Simulation summary

| Crystal | Symmetry | Theory | Volume [Å³/atom] |
|---|---|---|---|
| MoMgSr₂N₄ | P3₁21 | PBEsol | 16.4 |
| ThH2Br2 | R-3m | optB86b-vdW | 19.4 |
| MoCd₂MgO₆ | C2/m | r²SCAN | 11.4 |
| SrCu2Ge | R-3m | PBEsol | 19.9 |
| GeBrCl | P3m1 | r2SCAN+D4 | 27.9 |
| KAsTe₂ | R3̄m | r2SCAN+rVV10 | 31.7 |
| Pb₂In₂Ca | C2/m | r²SCAN | 28.6 |
| SrTlPOS₃ | Pnma | r²SCAN | 24.9 |
| Au₃Cs₃Sb₂ | R3̄m | r2SCAN+rVV10 | 35.9 |
| AlAuSe₂ | P4̄m2 | r2SCAN+rVV10 | 23.9 |
| RhLa | Cmcm | r²SCAN | 23.6 |
| Dion–Jacobson Ta₃Ba₂CsO₁₀ | - | r²SCAN | 15.6 |